DFT results

Mn$_{4}$Ni$_{3}$Pd [I4/mmm] | DFT (PBEsol) | energy of mixing ΔE$_{mix}$ (reference states: MnPd and MnNi, both in space group P4/mmm): 44.66 meV atom⁻¹